Calculated properties

hydroxylated α-Al2O3(0001), with 15.3 bridging OH per nm², Al atom (bonded to 3 O and Al of the surface) of the adsorbed product of the step O-H* + (O)2AlEt* → (O)3Al* + C2H6 (earlier: AlEt3 monomer binds at O-H and loses Et as C2H6, then the grafted group loses Et as C2H6 to another O-H), coverage 0.73 per nm²; HSE06 ΔSCF on r2SCAN+rVV10 geometries (remark: its lab check passed, but had no case like this; its calibration, in a metal, may not carry over; the product may have lower forms); BE(Al 2p3/2) relative to E_vac of the surface prior to adsorption (single-line experimental calibration) 77.37 eV
AlN(0001), with three F for every four top Al atoms, Al atom (bonded to 2 C and Cl, and to F of the surface) of intact adsorbed AlMe2Cl, coverage 1.00 per nm²; PBEsol ΔSCF on r2SCAN+rVV10 geometries (remark: its lab check passed, but had no case like this; the slab has an unscreened polarization field; the slab's own field lowers the top's lines by roughly 0.55 eV against the substrate's; its calibration, in a metal, may not carry over; at best metastable, as a reacted form is lower; a bond of the surface opens); BE(Al 2p3/2) relative to E_vac of the surface prior to adsorption (single-line experimental calibration) 80.97 eV